Task: estimate the r²SCAN result for an O atom (bonded to 3 Zn; 1.72 Å from the defect) at interstitial H (charge +1; as a hydroxyl; nearest metals Ga at 2.4 Å, Zn at 2.4 Å, Zn at 2.5 Å, Zn at 2.9 Å and Zn at 3.0 Å) in amorphous gallium zinc oxide with an atomic Ga:Zn ratio of 1:2 (remark: such values missed their lab check; a learned potential made the glass; includes a lasting rearrangement of the glass).
Answer: quadrupole coupling C_Q of ¹⁷O 2.89 MHz and field-gradient asymmetry η 0.53

Q: What does LAK with a full core hole on r2SCAN geometries give for a hydroxyl's O at interstitial H (charge +1) in amorphous mixed oxide of indium, gallium and zinc in the atomic proportions 2:1:1 (remark: such values missed their lab check; a learned potential made the glass; some sites aren't minima in HSE06; some sites include a lasting rearrangement of the glass)?
A: The centroid of the O K-edge absorption (over 528 to 548 eV, with 1 eV broadening, calibrated to ZnO's measured peak, mean over the 7 sites where it's bonded to 2 In and 1 Zn) is 539.23 eV, the centroid of the O K-edge absorption (over 528 to 548 eV, with 1 eV broadening, calibrated to ZnO's measured peak, mean over the 8 sites where it's bonded to 3 In) is 539.17 eV, the centroid of the O K-edge absorption (over 528 to 548 eV, with 1 eV broadening, calibrated to ZnO's measured peak, mean over the 4 sites where it's bonded to 1 In, 1 Ga and 1 Zn) is 539.65 eV, the centroid of the O K-edge absorption (over 528 to 548 eV, with 1 eV broadening, calibrated to ZnO's measured peak, mean over the 3 sites where it's bonded to 1 In and 2 Zn) is 539.34 eV, the shift of the onset of the O K-edge absorption (relative to the same atom without the defect, mean over 33 sites) is 1.94 eV and the shift of the onset of the O K-edge absorption (relative to the same atom without the defect, lowest of 33 sites) is 1.07 eV.

Q: What does RPBE//rev-vdW-DF2 give for the reaction Mo(CH2CHCH2)Cp(CO)2* → Mo(CH2CHCH2)Cp(CO)* + CO* on Mo(110) precovered with 11.4 H per nm² (supercell area of 1.75 nm²) (remark: the barrier may be far too high, as the top wasn't joined to the reactant; no saddle, as the path falls straight to the products)?
A: The energy of the proposed path's top relative to the gas-phase reactant is 0.26 eV.

Task: estimate the LAK on r2SCAN geometries result for a Ga atom (neighbours O at 1.85, 1.90 and 1.92 Å; H at 1.53 Å; nearest metal Zn at 2.90 Å; 1.53 Å from the defect) at an O vacancy holding two H (charge +2; as one H on metal and a hydroxyl; the missing O was bonded to 3 Ga; nearest metals Ga at 1.6 Å, Ga at 2.6 Å, Ga at 3.0 Å, Ga at 3.3 Å and Ga at 3.3 Å) in amorphous gallium zinc oxide with an atomic Ga:Zn ratio of 5:1 (remark: such values missed their lab check; a learned potential made the glass).
Answer: quadrupole coupling C_Q of ⁷¹Ga -33.3 MHz and field-gradient asymmetry η 0.55

Q: What does HSE give for W_In in InP (net magnetization 2 μB (q = +1), 1 μB (q = 0)) (remark: such values missed their lab check)?
A: The emission width at 0 K (hole capture at charge 0) is 0.11 eV.

Q: What does HSE06-D3(BJ)//r2SCAN+rVV10 give for the reaction H2O(g) + Cl* → OH* + HCl(g) (exchange with a surface group; the molecule's H atom bonds to the surface group's Cl atom, and the rest of the molecule stays on the surface) at a surface Al atom on otherwise clean AlN(10-10) (a neighbouring N bears H, 1.23 nm² cell) (remark: not checked against measurements; a barrierless path may exist; the saddle may be that of another motion)?
A: The activation barrier (from the adsorbed state) is 0.33 eV, the transition-state energy (relative to the separated reactants) is 0.38 eV, the reverse barrier (from the adsorbed products) is 0.41 eV and the overall barrier (largest rise from any state to a later one, desorption included) is 0.83 eV.

Q: What does r²SCAN give for Va_Se in ZnSe (net magnetization 0 μB (q = +2), 1 μB (q = +1)) (remark: one charge is never the lowest (negative U); one vibration describes it poorly; from an extrapolated curve; such barriers missed their lab check, and real ones can be far lower)?
A: The classical capture barrier from the configuration-coordinate curves (electron capture at charge +2) is 0.06 eV, the Marcus capture barrier (electron capture at charge +2) is 0.08 eV and the Marcus capture barrier (hole capture at charge +1) is 0.10 eV.

Task: estimate the optB86b-vdW on r2SCAN geometries result for Cu migration by the vacancy mechanism in IrAl (Pm-3m) (on Ir's site, paired with a vacancy of Ir) (remark: the same calculation in r2SCAN missed its lab check; may not be converged with the cell's size; an upper bound).
Answer: activation energy of diffusion at a fixed vacancy concentration 4.32 eV

Task: estimate the HSE06 ΔSCF on r2SCAN+rVV10 geometries result for a Cl atom (bonded to Mo; Cl-Mo 2.25 Å; one of 2 alike) of intact adsorbed MoOCl4 on Si(100)-(2×1), with one H on each dimer atom (coverage 0.85 per nm²) (remark: not checked against measurements; partly dissociated, with a bond stretched by over 18%; at best metastable, as a reacted form is lower; a bond of the surface opens; less sure, as electrons probably drifted into a level that the hole pulls down).
Answer: core-level Cl 2p3/2 binding-energy shift (relative to Cl bonded to Mo in gaseous MoOCl4) -2.33 eV

Q: What does ωB97M-V/C-PCM//B3LYP-D4 give for Si–N bond cleavage in Si(OH)3-NHSi(CH3)3 (a cluster model of SiCN) by HF together with H3O⁺ in aqueous solution (associative mechanism, 3 additional explicit waters, preformed etchant complex at 1 mol/L) (remark: this method missed its lab check; the change with temperature is unreliable; ωB97M-V's Si-N barriers are far below those from measured etch rates)?
A: The log10 of the Eyring rate per bond in s⁻¹ (80 °C, 1 mol/L of preassociated etchant) is 8.5.

Task: estimate the r²SCAN result for the bound B–vacancy pair, with the vacancy on the C site, in Ta2C (P-3m1, #164) (B coordinated by 6 Ta).
Answer: vibrational energy ħω of B in the fixed host (lowest of three modes) 84 meV, vibrational energy ħω of B in the fixed host (middle of three modes) 90 meV and vibrational energy ħω of B in the fixed host (highest of three modes) 90 meV

Q: What does TASK give for an N dangling bond (backed by three Ga) near the interface of Si3N4 on GaN(1-100) (0.8 Å into the GaN from interface 1) (remark: one site in one model; the carrier is trapped on other atoms nearby; the same calculation in HSE06 failed its lab check on Si and SiC)?
A: The effective correlation energy U (charge 0) is 0.80 eV.